the gas-phase dissociative electron attachment e⁻ + LuF3 → LuF2⁻ + F by r²SCAN-D4//ωB97X-D3(BJ) (remark: not checked against measurements) -> thermochemical threshold energy at 0 K 5.21 eV
gas-phase ion-pair dissociation e⁻ + InClI → InI⁺ + Cl⁻ + e⁻ by PBE0-D3(BJ)//ωB97X-D3(BJ) (remark: not checked against measurements) -> thermochemical threshold energy at 0 K 7.27 eV